Computed values

CH₂CH adsorbed on C-precovered Rh(111) with 4.0 C atoms per nm², 1.01 nm² surface supercell
functional: rev-vdW-DF2
smallest bond length between C of the adsorbate and Rh of the surface: 2.06 Å
d(C–H) in the adsorbate: 1.10 Å
internal C-C bond length of the adsorbate: 1.46 Å